Simulation summary

- tetragonal Ta4N5 (I4/m, #87), interstitial oxygen atom: DFT (r2SCAN) O binding energy (one added atom) -0.54 eV, volume change on inserting one O atom 8.4 Å³, change in total magnetization of the cell upon insertion of one O atom 0.00 μB
- orthorhombic Sn4RhBa (Cmcm, #63): DFT (r2SCAN) bulk modulus 62 GPa
- wurtzite AlN (P63mc), neutral Al vacancy, Al-rich: DFT (r2SCAN) E_form 9.57 eV
- monoclinic UCd2O5 (C2/c, #15): hybrid DFT (HSE06) theoretical min. direct gap 3.91 eV, theoretical energy gap including spin-orbit interaction 3.62 eV